Calculated properties

MgCp2 adsorbed on bare hexagonal La2O3(0001), not dissociated, surface concentration 0.83E14 cm-2 by rev-vdW-DF2//r2SCAN+rVV10 (remark: not checked against measurements; partly dissociated, with a bond stretched by over 18%) -> adsorption energy (negative if bound) -1.07 eV